DFT results

compound; symmetry; functional; theoretical energy band gap [eV]
Ge1 Lu2 Rh3; R-3m; DFT (PBEsol); 0.00